ThCa2Te4 [Cmmm, #65] | PBEsol | enthalpy of formation -1.4 eV per atom